Computed values

Formula & Space group & System & Theory & Result \\
\hline
MgNiO3 & R-3 & neutral Mg-on-Ni antisite, 40-atom cell, from the pure elements & DFT (PBEsol) & formation energy -1.00 eV \\
Sc7Co2S2 & Imm2 & (010) surface, 13.5 Å film & DFT (r2SCAN) & mean distance to the nearest neighbour 2.535 Å; distance between the film's outermost nuclei 12.21 Å; shortest distance between two atoms 2.398 Å \\
C2 P1 S1 V4 & P-6m2, hexagonal & N dopant on a C site, sublattice concentration 1/8 & DFT (r2SCAN) & substitution energy -0.78 eV \\
La3 P2 Pt3 & - & film with its surfaces parallel to the (001) planes, ~8 Å thick, indexed on the ordered crystal's axes & hybrid DFT (HSE06) & calculated band gap 0.00 eV \\